Crystal & Symmetry & System & Theory & Remark & ΔE_sub [eV] \\
\hline
AuPd2 & I4/mmm & Au-site Cd, 1 in 9 & DFT-PBEsol & - & -0.94 \\
Fe4MoPt & F-43m & Mo-site Mn, 1 in 4 & SevenNet-0 (machine-learned potential) & - & 1.17 \\
Al5Mo & P6322 & Al-site Na (site 1 of 3), 1 in 40 & PET-OMat-S (machine-learned potential) & - & 2.11 \\
RbTe & P-62m & Te-site P (site 2 of 2), 1 in 18 & DFT (r2SCAN) & doubtful: the cells may differ in a second way, such as a distortion that only some of them made, so their differences needn't come from the stated change & 2.14 \\
Sc3NiAu2 & P4/mmm & Cu substituting for Ni, 1 in 4 & optPBE-vdW & doubtful: it includes the strain energy of another functional's geometry & 0.47 \\
A15 IrV3 & Pm-3n & Ir-site Ge, 1 in 8 & BLYP & doubtful: it includes the strain energy of another functional's geometry & 1.42 \\
Ac2FeN3 & Immm & P substituting for N (next to 2 Fe), 1 in 18 & DFT-PBEsol & doubtful & 1.04 \\
Fr2Te2Zn & C2/c & Te-site I, 1 in 12 & PET-MAD-S 1.6 (machine-learned potential) & - & -0.06 \\
GaHK & C2/m & K-site Ba, 1 in 24 & r²SCAN+D4 & doubtful & -0.51 \\
ScAlGe & P4/nmm & Ta substituting for Sc, 1 in 8 & DFT (LDA) & doubtful: it includes the strain energy of another functional's geometry & 1.21 \\
kesterite-type Cu2GeTe4Zn & - & Zn-site B, 1 in 5 & hybrid DFT (HSE06) & doubtful: it includes the strain energy of another functional's geometry & 2.79 \\
HfIn4Mg3 & C2/m & In-site Sn, 1 in 16 & SevenNet-0 (machine-learned potential) & doubtful: it relaxed to a cell whose proportions differ from the given one's by over 8% & -0.18 \\
AlPt5Zn2 & Pbam & Pt-site Au (next to 1 Al, 7 Pt and 4 Zn), 1 in 20 & hybrid DFT (HSE06) & - & 0.46 \\
GaPtZr & P-62c & Zr-site Sc, 1 in 12 & DFT-PBEsol & - & -0.23 \\
Al3Ru2 & I4/mmm & Ru-site Li, 1 in 18 & r²SCAN+SOC & - & 1.43 \\
ordered Zr0.25Ti0.75V2 & P3m1 & vanadium-site Cr (site 1 of 4), 1 in 24 & hybrid DFT (HSE06) & doubtful: it relaxed to a cell whose proportions differ from the given one's by over 8% & 0.55 \\